Within WC, PbZnSSe [P3m1] is found to have a hole effective mass (harmonic mean over directions) of 0.786 m0. Mg$_2$YVO$_6$ [Cc] was studied in GGA-PBEsol (remark: doubtful: it includes the strain energy of another functional's geometry), where its enthalpy of formation equals -2.71 eV per atom.